{"compound": "CsFe2F6", "space_group": "Pnma", "method": "r2SCAN+U", "B/G": 1.56, "speed of longitudinal sound waves [km/s]": 4.22, "transverse elastic wave velocity vt [km/s]": 2.48, "vm [km/s]": 2.75, "Debye temp. [K]": 328, "amorphous limit of the lattice thermal conductivity [W m-1 K-1]": 0.82}
{"compound": "Ti2RuPdSb2", "space_group": "I-42d", "method": "r2SCAN meta-GGA", "B/G": 2.58, "speed of longitudinal sound waves [km/s]": 5.31, "transverse elastic wave velocity vt [km/s]": 2.68, "vm [km/s]": 3.01, "Debye temp. [K]": 334, "amorphous limit of the lattice thermal conductivity [W m-1 K-1]": 0.83}
{"compound": "V6O5F19", "space_group": "P1", "method": "r2SCAN+U+rVV10", "B/G": 1.19, "speed of longitudinal sound waves [km/s]": 4.31, "transverse elastic wave velocity vt [km/s]": 2.71, "vm [km/s]": 2.98, "Debye temp. [K]": 389, "amorphous limit of the lattice thermal conductivity [W m-1 K-1]": 1.0}
{"compound": "titanium trichloride", "space_group": "C2/c", "method": "r2SCAN+U+rVV10", "B/G": 1.71, "speed of longitudinal sound waves [km/s]": 3.52, "transverse elastic wave velocity vt [km/s]": 2.02, "vm [km/s]": 2.24, "Debye temp. [K]": 231, "amorphous limit of the lattice thermal conductivity [W m-1 K-1]": 0.50}
{"compound": "L10 CrPt", "method": "r2SCAN meta-GGA", "remark": "metallic, and in good metals electrons carry most of the heat", "B/G": 1.52, "speed of longitudinal sound waves [km/s]": 5.07, "transverse elastic wave velocity vt [km/s]": 3.00, "vm [km/s]": 3.33, "Debye temp. [K]": 408, "amorphous limit of the lattice thermal conductivity [W m-1 K-1]": 1.0}
{"compound": "Ba2ZnSb2", "space_group": "Cmc21", "method": "r2SCAN+rVV10", "B/G": 1.88, "speed of longitudinal sound waves [km/s]": 3.31, "transverse elastic wave velocity vt [km/s]": 1.85, "vm [km/s]": 2.06, "Debye temp. [K]": 185, "amorphous limit of the lattice thermal conductivity [W m-1 K-1]": 0.36}
{"compound": "Ti2Rh5Ge", "space_group": "Pbam", "method": "r2SCAN meta-GGA", "remark": "metallic, and in good metals electrons carry most of the heat", "B/G": 2.19, "speed of longitudinal sound waves [km/s]": 6.13, "transverse elastic wave velocity vt [km/s]": 3.27, "vm [km/s]": 3.65, "Debye temp. [K]": 451, "amorphous limit of the lattice thermal conductivity [W m-1 K-1]": 1.2}
{"compound": "LaPt2AuSi", "space_group": "P4/nmm", "method": "r2SCAN meta-GGA", "remark": "metallic, and in good metals electrons carry most of the heat", "B/G": 5.46, "speed of longitudinal sound waves [km/s]": 3.66, "transverse elastic wave velocity vt [km/s]": 1.40, "vm [km/s]": 1.59, "Debye temp. [K]": 176, "amorphous limit of the lattice thermal conductivity [W m-1 K-1]": 0.50}
{"compound": "SrCuGa2Si", "space_group": "Imm2", "method": "r2SCAN meta-GGA", "remark": "metallic, and in good metals electrons carry most of the heat", "B/G": 1.51, "speed of longitudinal sound waves [km/s]": 4.94, "transverse elastic wave velocity vt [km/s]": 2.93, "vm [km/s]": 3.24, "Debye temp. [K]": 363, "amorphous limit of the lattice thermal conductivity [W m-1 K-1]": 0.85}
{"compound": "MnSb2Se4", "space_group": "C2/m", "method": "r2SCAN+rVV10", "B/G": 2.25, "speed of longitudinal sound waves [km/s]": 2.87, "transverse elastic wave velocity vt [km/s]": 1.52, "vm [km/s]": 1.69, "Debye temp. [K]": 170, "amorphous limit of the lattice thermal conductivity [W m-1 K-1]": 0.37}
{"compound": "LaMoN2", "space_group": "P4/mmm", "method": "r2SCAN meta-GGA", "remark": "metallic, and in good metals electrons carry most of the heat", "B/G": 1.61, "speed of longitudinal sound waves [km/s]": 6.79, "transverse elastic wave velocity vt [km/s]": 3.96, "vm [km/s]": 4.40, "Debye temp. [K]": 538, "amorphous limit of the lattice thermal conductivity [W m-1 K-1]": 1.4}
{"compound": "Ba4O3F2", "space_group": "C2/m", "method": "r2SCAN meta-GGA", "B/G": 2.73, "speed of longitudinal sound waves [km/s]": 3.95, "transverse elastic wave velocity vt [km/s]": 1.96, "vm [km/s]": 2.20, "Debye temp. [K]": 229, "amorphous limit of the lattice thermal conductivity [W m-1 K-1]": 0.53}
{"compound": "C9H13NO2S", "space_group": "P21", "method": "r2SCAN+rVV10", "B/G": 1.95, "speed of longitudinal sound waves [km/s]": 3.89, "transverse elastic wave velocity vt [km/s]": 2.15, "vm [km/s]": 2.39, "Debye temp. [K]": 344, "amorphous limit of the lattice thermal conductivity [W m-1 K-1]": 1.1}
{"compound": "Ta2NbAu2", "space_group": "I4/mmm", "method": "r2SCAN meta-GGA", "remark": "metallic, and in good metals electrons carry most of the heat", "B/G": 2.88, "speed of longitudinal sound waves [km/s]": 4.31, "transverse elastic wave velocity vt [km/s]": 2.10, "vm [km/s]": 2.36, "Debye temp. [K]": 270, "amorphous limit of the lattice thermal conductivity [W m-1 K-1]": 0.70}
{"compound": "Sc3MgGa", "space_group": "Cmcm", "method": "r2SCAN meta-GGA", "remark": "metallic, and in good metals electrons carry most of the heat", "B/G": 1.71, "speed of longitudinal sound waves [km/s]": 5.69, "transverse elastic wave velocity vt [km/s]": 3.26, "vm [km/s]": 3.62, "Debye temp. [K]": 389, "amorphous limit of the lattice thermal conductivity [W m-1 K-1]": 0.88}
{"compound": "infinite-layer SrCuO2", "space_group": "P4/mmm", "method": "r2SCAN meta-GGA", "B/G": 1.67, "speed of longitudinal sound waves [km/s]": 6.21, "transverse elastic wave velocity vt [km/s]": 3.58, "vm [km/s]": 3.98, "Debye temp. [K]": 501, "amorphous limit of the lattice thermal conductivity [W m-1 K-1]": 1.3}